Within PET-OMat-S (machine-learned potential), Ga₂Al₂N₃As (Cm, no. 8) (remark: without LO-TO splitting) is found to have a top zone-centre optical mode of 647 cm⁻¹. Within r²SCAN+rVV10, CoNi₂CuAl₄ (Pmmm, no. 47) is found to have a formation enthalpy of -0.53 eV atom⁻¹. InGa₂AlSb₄ (Amm2, no. 38) (-1% equibiaxial strain in (100)) was studied in LDA (remark: doubtful: the gap is so narrow that the bands may be crossed or inverted), where its theoretical band gap Eg equals 0.07 eV. Ba4N2HCl (R-3m) was studied in PET-MAD-S 1.6 (machine-learned potential), where its B0 equals 38 GPa. Within r2SCAN, NbPt6Sn (P4/mmm) is found to have a formation enthalpy of -0.52 eV atom⁻¹. Lu3TeS2 (P-3m1) (on the lattice of La3TeS2) was studied in r2SCAN, where its theoretical band gap Eg equals 0.00 eV. Within PBEsol, TaV₃In₂C₂ (P3m1, no. 156) is found to have a B0 of 173 GPa. Ca₄Ni (Pm3̄m, no. 221) was studied in HISS, where its wavenumber of the lowest-lying optical phonon at the Brillouin zone centre (negative if imaginary) equals 72.67 cm⁻¹. MgSbAs (Pna2₁, no. 33) was studied in MS2, where its E_mix (ref. MgSb₂ and MgAs₂, both Pna21) equals 10.59 meV atom⁻¹. RbF₂ (I4/mmm, no. 139) was studied in HSE06 (remark: without LO-TO splitting), where its top zone-centre optical mode equals 429 cm⁻¹. Within PBEsol, Sc2NbZn (P4/mmm) (-3.6% biaxial strain in the (100) plane, other dimensions held) (remark: without LO-TO splitting) is found to have a top zone-centre optical mode of 263 cm⁻¹. MgNiO₂ (I4₁/amd, no. 141) (+2% equibiaxial strain in (001)) was studied in PBEsol (remark: not the ground state), where its wavenumber of the lowest-lying optical phonon at the Brillouin zone centre (negative if imaginary) equals 178.9 cm⁻¹.